When gaseous GaH2(CO) (name: carbonyldihydridogallium) is calculated with ωB97M-V//ωB97X-D3(BJ) (remark: not checked against measurements), the adiabatic ionization energy is 6.67 eV.
We ran DFT (PBEsol) on Y-doped layered hexagonal AlN (50% of cation sites, layers held flat) (stress-free, Al24Y24N48 SQS supercell, one configuration) (remark: the same calculation in HSE06 missed its lab check) and found that its theoretical band gap (counting any defect levels) is 1.21 eV.
We ran r²SCAN + SOC on AlTi2N (P6_3/mmc, No. 194) (remark: not checked against measurements) and found that its product ρλ of resistivity and mean free path (constant mean free path, along a) is 13.6 ×10⁻¹⁶ Ω m², its product ρλ of resistivity and mean free path (constant mean free path, along c) is 14.4 ×10⁻¹⁶ Ω m² and its product ρλ of resistivity and mean free path (constant mean free path, averaged over directions) is 13.8 ×10⁻¹⁶ Ω m².
When CH3N(CH2)CH3 adsorbed on Al/Ir-terminated IrAl(110) is calculated with optB88-vdW//rev-vdW-DF2 (remark: the same calculation in rev-vdW-DF2 missed its lab check), the formation energy (against CH4(g), NH3(g) and H2(g)) is 1.79 eV.
We ran transition-state theory on ωB97M-V//r²SCAN+rVV10 on the reaction O-H* + Ru(tmm)(CO)3 → O-Ru(CO)3(tmm·H)* (Ru(tmm)(CO)3 = tricarbonyl(trimethylenemethane)ruthenium) at a full inhibitor layer of aniline (bound by aniline + OH* → C6H6N* + H2O; 4.2 per nm²) on non-crystalline HfO2 with 6.7 surface OH groups per square nanometer (1.19 nm² slab cell, gas phase at 10 Pa) (remark: not checked against measurements; from a constrained structure, not a true saddle; one patch of a glass that a learned potential made; with estimated vibrations) and found that its log10 of the rate constant of the reaction from the adsorbed state in s⁻¹ (250 °C) is -33.7.
We ran CCSD(T)//PBE0-D3(BJ) on the gas-phase reaction SiMe3(NHSiMe3) + NH3 → SiMe2(NH2)(NHSiMe3) + CH4 (remark: not checked against measurements; the barrier from the reactants' complex may be much higher) and found that its activation enthalpy at 298 K (one step, from separated reactants) is 207.2 kJ/mol.
We ran HSE06 on r²SCAN geometries on a Ga atom (bonded to 5 O; 3.24 Å from the defect) at an O vacancy (charge 0; the missing O was bonded to 2 Ga and 1 Zn; nearest metals Ga at 2.3 Å, Zn at 2.7 Å, Ga at 3.1 Å, Ga at 3.2 Å and Zn at 3.5 Å) in a-InGaZnO4 (remark: such values missed their lab check; a learned potential made the glass; includes a lasting rearrangement of the glass; the sign means little, as η is near 1) and found that its quadrupole coupling C_Q of ⁷¹Ga is 11.4 MHz.
We ran HSE06 on r²SCAN geometries on a Zn atom (bonded to 4 O; 3.66 Å from the defect) at an O vacancy holding two H (charge +2; as one H on metal and a hydroxyl; the missing O was bonded to 2 Ga and 1 Zn; nearest metals Ga at 1.8 Å, Ga at 1.9 Å, Zn at 2.1 Å, Ga at 2.5 Å and Ga at 3.7 Å) in non-crystalline In–Ga–Zn oxide with [In]:[Ga]:[Zn] = 2:1:1 (remark: such values missed their lab check; a learned potential made the glass) and found that its quadrupole coupling C_Q of ⁶⁷Zn is 30.2 MHz.
We ran rev-vdW-DF2//r²SCAN+rVV10 on (cyclopentadienyl)tris(dimethylamido)hafnium adsorbed on a full inhibitor layer of trichloro(propyl)silane (bound by Si(nPr)Cl3 + H* → SiC3H7Cl2* + HCl; 2.6 per nm²), less one molecule per cell, on amorphous Si3N4, surface groups: 4.3 NH2/nm² + 4.3 NH/nm² (supercell area of 1.16 nm²) (remark: not checked against measurements; one patch of a glass that a learned potential made; the slab has a lower form) and found that its molecular adsorption energy (negative if bound) is -0.67 eV.
We ran DFT (r2SCAN) on a free-standing 0.46 nm diameter [0001] nanowire of osmium (P6_3/mmc, No. 194) (5 atoms per unit cell) (remark: not checked against measurements; the relaxation wasn't fully converged; magnetic here, unlike the bulk, perhaps spuriously) and found that its excess energy over the bulk crystal (0 K) is 3.014 eV/atom and its excess energy per nominal surface area (0 K) is 3.91 J/m².
We ran hybrid DFT (HSE06) on a near-interfacial O_i defect in a heterostructure of a-Al2O3 on bixbyite In2O3(001) (in amorphous Al2O3, 1.9 Å away from interface 2, relaxed coordination 2 × Al + 1 × In in charge state +2 and 4 × Al in charge state -2) (remark: one site in one model; the defect moves or rebonds away from this site) and found that its net spin moment (charge state 0) is 0.00 μB, its length of the O atom's shortest bond, to Al (charge state 0) is 1.721 Å and its intrinsic atomic orbital (IAO) charge of the O atom (charge state 0) is -0.90 e.
When an amorphous SiO2 layer between (001)-oriented TaN electrodes with an added O coverage of 4.0 nm⁻² (at interface 2) is calculated with DFT (r2SCAN) (remark: one small model of the interface), the areal density of Ta-O bonds from electrode to oxide is 8.8 per nm² and the mean length of Ta-O bonds from electrode to oxide is 1.99 Å.
We ran DFT (r2SCAN) on an In atom (bonded to 6 O; 3.57 Å from the defect) at interstitial H (charge +1; as a hydroxyl; nearest metals In at 2.5 Å, In at 2.6 Å, In at 2.8 Å, Ga at 3.1 Å and In at 3.1 Å) in amorphous In-Ga-Zn oxide (In:Ga:Zn = 4:1:1) (remark: not checked against measurements; a learned potential made the glass; without the cell's charged background, about 0.2 eV higher per unit of positive charge; with the core hole its sign may differ) and found that its initial-state In 1s binding-energy shift (relative to its element's mean in the defect-free film) is -0.02 eV and its initial-state In 1s binding-energy shift (relative to the same atom without the defect) is 0.14 eV.
We ran r²SCAN+rVV10 on wurtzite AlN with O on 6.25% of the anion sites and compensating vacancies on 2.08% of the cation sites ((0001) film at +2% biaxial strain, Al47N45O3 cell, single domain) (remark: this method missed its lab check) and found that its piezoelectric constant d33,f of a clamped film (along its normal) is 6.14 pm/V.
We ran hybrid DFT (HSE06) on a substitutional carbon impurity at the oxygen site paired with the oxygen vacancy in magnesium oxide (lowest-energy state along the hop path) (remark: the supercell may bias an open shell's anisotropy; not checked against measurements) and found that its lowest principal value of the elastic dipole (positive if it expands the crystal) (charge 0) is 7.8 eV, its middle principal value of the elastic dipole (positive if it expands the crystal) (charge 0) is 8.3 eV and its highest principal value of the elastic dipole (positive if it expands the crystal) (charge 0) is 14.4 eV.
When the gas-phase reaction Al(N(CH3)2)2(hfac) → AlH(N(CH3)2)(hfac) + CH3NCH2 (hfac: hexafluoroacetylacetonate) is calculated with ωB97M-V//PBE0-D3(BJ) (remark: this method missed its lab check on main-group barriers), the activation enthalpy at 298 K (one step) is 218.6 kJ/mol.
We ran r²SCAN+rVV10 on the etch step (*Si)3Si• + SF4(g) → (*Si)3SiF + SF3(g) (the dangling bond taking F from SF4) on H-terminated Si(111) (one H per surface Si atom) (in-plane cell area of 1.15 nm²) (remark: a structure isn't fully relaxed) and found that its zero-point correction to the reaction energy (from the separated reactants to the separated products) is -0.04 eV.
When the reaction SiMe3(NEt2) → SiMe3* + NEt2* (SiMe3(NEt2) = (diethylamino)trimethylsilane) on non-crystalline Al2O3 with 7.2 surface OH groups per square nanometer (1.11 nm² slab cell, gas phase at 10 Pa) is calculated with transition-state theory on optB88-vdW//r²SCAN+rVV10 (remark: r2SCAN+rVV10 missed its lab check on sticking probabilities; one patch of a glass that a learned potential made; the product can fall back, so it assumes a further step that takes 1 s; the slab has a lower form; with estimated vibrations), the log10 of the net rate per site in s⁻¹, ignoring competing reactions (150 °C) is -9.5, the log10 of the net rate per site in s⁻¹, ignoring competing reactions (250 °C) is -8.4, the log10 of the net rate per site in s⁻¹, ignoring competing reactions (350 °C) is -8.9 and the log10 of the net rate per site in s⁻¹, ignoring competing reactions (450 °C) is -10.0.
We ran r²SCAN with HSE06 band edges on a substitutional gold impurity at the zirconium site in HZO (P-1, No. 2) (alloy with ordered site occupancies) and found that its zero phonon line (hole capture at charge -2) is 3.30 eV, its relaxation energy (hole capture at charge -2) is 1.09 eV, its mean phonon energy (hole capture at charge -2) is 62 meV, its lower bound on the Huang Rhys factor (hole capture at charge -2) is 17.5, its classical barrier to nonradiative capture (hole capture at charge -2) is 1.12 eV and its emission width at 300 K (hole capture at charge -2) is 0.67 eV.
We ran r²SCAN+rVV10 on tetrakis(dimethylamido)hafnium adsorbed on a full inhibitor layer of pyridine (bound by pyridine → C5H4N* + ½ H2; 4.7 per nm²) on bare Cu(111) (1.48 nm² cell) (remark: not checked against measurements) and found that its molecular adsorption energy (negative if bound) is -0.65 eV.
We ran HSE06 ΔSCF on an O atom (bonded to 2 Si at 1.62 Å with an angle of 149°; 1.6 Å from the defect's centre; 1.8 Å into the amorphous SiO2 from the interface) at a Si dangling bond (backed by two O and one Si) (charge 0; spin moment 1 μB; 1.4 Å into the amorphous SiO2 from the interface) in a stack of SiO2/Si(110) stack (remark: atoms' shifts narrowly missed their lab check; one small model of the interface; the mean of any spin-split line) and found that its core-level O 1s binding-energy shift (relative to the mean line inside the amorphous SiO2 without the defect) is -0.80 eV.
We ran DFT (r2SCAN) on the polar o-phase of HfO2 (Pca2_1) with Sn substituting 6.25% of the cations and 1.56% of the O sites left vacant without charge compensation (stress-free, Hf30Sn2O63 SQS supercell, one configuration) (remark: not checked against measurements) and found that its mean static permittivity (at fixed strain) is 22.2, its mean optical permittivity is 4.80, its static permittivity along the long axis a (at fixed strain) is 19.5, its static permittivity along b (at fixed strain) is 23.7 and its static permittivity along the polar axis c (at fixed strain) is 23.4.
We ran r²SCAN+rVV10 on H2 adsorbed on Cu2O(100) with 5.6 bridging OH per nm² (a model of copper's native oxide), carrying the product of O-H* + Ru(PhEt)(Et-chd) → O-Ru(PhEt)(Et-chd·H)* (1.43 nm² cell) and found that its shortest distance from the molecule's H to the surface's Cu is 3.07 Å and its net Bader charge of the adsorbed molecule is -0.01 e.
When the reaction W((CH3)3CN)(N(CH3)2)* → W(N(CH3)2)* + (CH3)3CN* on W(110) is calculated with r²SCAN+rVV10//rev-vdW-DF2 (remark: this method puts whole depositions too far uphill), the reaction energy (each species adsorbed separately) is 0.09 eV.
When an isolated neutral Ne–Ge atom pair (lowest state identified, atoms colliding head-on, vs. initial relative kinetic energy) is calculated with scalar-relativistic MP2 (remark: not checked against measurements), the distance of closest approach (at 1 eV) is 1.936 Å, the distance of closest approach (at 3 eV) is 1.640 Å, the distance of closest approach (at 10 eV) is 1.340 Å, the distance of closest approach (at 30 eV) is 1.100 Å, the distance of closest approach (at 100 eV) is 0.862 Å and the distance of closest approach (at 1000 eV) is 0.4297 Å.
When the gas-phase dissociation Ta(NtBu)(NEtMe)⁺ (rearranged) → Ta(NtBu)⁺ + NEtMe is calculated with ωB97M-V//ωB97X-D3(BJ) (remark: not checked against measurements; a ground state's spin is unsure; spin-contaminated), the dissociation energy at 0 K is 4.68 eV.
We ran DFT (r2SCAN) on a substitutional tin impurity at the titanium site in anatase (titanium dioxide) (defect charge of 0) and found that its Bader charge of O (mean over 4 atoms 2.0 Å from the defect's centre) is -1.21 e, its Bader charge of O (mean over 2 atoms 2.1 Å from the defect's centre) is -1.21 e, its Bader charge of Ti (mean over 4 atoms 3.1 Å from the defect's centre) is 2.33 e, its Bader charge of Ti (mean over 4 atoms 3.8 Å from the defect's centre) is 2.33 e and its Bader charge of O (one atom 3.9 Å from the defect's centre) is -1.17 e.
We ran HSE06 on r²SCAN+rVV10 geometries on the anatase polymorph of TiO2 with 2 O-site vacancies and substitution of 2 Ti by Zn per 8 formula units (most stable of the configurations tested, unstressed, P21 space group) (remark: not checked against measurements; the anatase cell is probably only metastable; the anatase cell is partly reconstructed) and found that its theoretical band gap is 4.55 eV.
We ran scalar-relativistic r²SCAN on an isolated pair of neutral As and Se atoms (lowest electronic state found, spin-unrestricted) and found that its net number of unpaired spins (1.2 Å apart) is 1, its net number of unpaired spins (1.3 Å apart) is 1, its net number of unpaired spins (1.4 Å apart) is 1, its net number of unpaired spins (1.5 Å apart) is 1, its net number of unpaired spins (1.6 Å apart) is 1 and its net number of unpaired spins (1.8 Å apart) is 1.
We ran r²SCAN+rVV10 on one Ar atom in porous OSG (SiCOH) network of composition Si27C18O45H54 with three Si atoms for every two methyl groups (remark: not checked against measurements; the glass is a bond-switching model) and found that its solution energy at the lowest site (from the free gas, negative if bound, median over 5 cells) is -0.19 eV and its solution energy at the lowest site with zero-point energy (from the free gas, negative if bound, median over 5 cells) is -0.18 eV.
When an O atom (bonded to 4 In; 2.74 Å from the defect) at an O vacancy holding two H (charge 0; as two H on metals; the missing O was bonded to 4 In; nearest metals In at 1.8 Å, In at 2.4 Å, In at 2.5 Å, In at 3.1 Å and In at 3.7 Å) in amorphous In2O3 is calculated with HSE06 on r²SCAN geometries (remark: such values missed their lab check; a learned potential made the glass), the quadrupole coupling C_Q of ¹⁷O is -1.82 MHz.
We ran rev-vdW-DF2 on an ordered monolayer of the phosphonic acid C11H25O3P (R-PO(OH)2 → RPO3H* + ½ H2, R = undecyl) on (0001) face of bare cobalt (areal density 4.76 nm⁻², 1-molecule supercell) (remark: this kind of calculation missed its lab check; such changes were mostly too negative) and found that its change in work function on coating is -1.74 eV.